Simulation summary

| crystal | symmetry | system | method | remark | result | experimental value |
|---|---|---|---|---|---|---|
| LaYSeS | R3m | - | PET-MAD-S 1.6 (machine-learned potential) | without LO-TO splitting | maximum zone-center phonon frequency (no LO-TO splitting) 263 cm⁻¹ | - |
| Pb2GeSi7 | R3m | - | PBEsol+SOC | - | density of states within about 0.2 eV of the Fermi energy 0.123 states/eV per atom | - |
| theta-MnN | I4/mmm | -3% uniaxial strain along [110] | DFT-HSE06 | - | density of states within about 0.4 eV of the Fermi energy 0.199 states/eV per atom; largest on-site spin moment 3.703 μB; energy difference ΔE with respect to the unstrained lattice 7.099 meV per atom; uniaxial stress (+ tensile, − compressive) -6.181 GPa | unstrained MnN (θ, tetragonally distorted rocksalt, I4/mmm): ordered moment = 3.3 μB (for Mn, 298 K, neutron powder diffraction) |
| HfGe2 | Fddd | cell parameters taken from TiGe2 | rev-vdW-DF2 | - | density of states within about 0.2 eV of the Fermi energy 0.311 states/eV per atom | - |
| Zn2SnSiP4 | I-4 | - | DFT (LDA) | doubtful: it includes the strain energy of another functional's geometry | ΔH_f -0.24 eV per atom | - |
| Hf3C2O | P-3m1 | - | DFT-PBEsol | - | density of states within about 0.2 eV of the Fermi energy 0.290 states/eV per atom; arithmetic mean of the Voigt and Reuss shear moduli 136.7 GPa; polycrystalline Young's modulus (Hill) 341.1 GPa; elastic stiffness coefficient c11 430.0 GPa; elastic stiffness coefficient c12 137.7 GPa; elastic stiffness coefficient c13 129.9 GPa | - |
| Hf2MoRu | P4/mmm | - | vdW-DF2 | - | average volume per atom 18.7 Å³/atom | - |
| ZrAuIn | P6_3/mmc | - | DFT-PBEsol | - | density of states within about 0.2 eV of the Fermi energy 0.367 states/eV per atom; relative energy E_rel (reference: F-43m structure) 52.44 meV per atom | - |
| WCo | P4/mmm | - | DFT-r2SCAN | without LO-TO splitting | maximum zone-center phonon frequency (no LO-TO splitting) 240 cm⁻¹ | - |
| Zn2Cd3SSe4 | Imm2 | - | vdW-DF2 | - | ΔH_f -0.69 eV per atom | - |
| MgMn3Se3Te | P3m1 | - | DFT-PBEsol | not the ground state | density of states within about 0.2 eV of the Fermi energy 0.487 states/eV per atom; degree of spin polarisation around E_F -81.54 %; largest on-site spin moment 4.374 μB | - |
| GeTiO4 | C222_1 | cell parameters taken from GeSiO4 | TASK | - | theoretical smallest direct gap 5.148 eV | - |